With PBEsol, we obtain for the neutral As vacancy (V_As) in Sr₄As₂Te [I4₁/amd] (28-atom cell, from the pure elements) an E_f of 3.53 eV.

With MACE-MPA-0 (machine-learned potential), we obtain for a neutral Co-on-La antisite defect (Co_La) in NiCoLa₂N [P4/mmm] (30-atom cell, from the pure elements) (remark: doubtful: the cell's symmetry or starting geometry may have kept it from a lower structure) an E_f of 3.63 eV.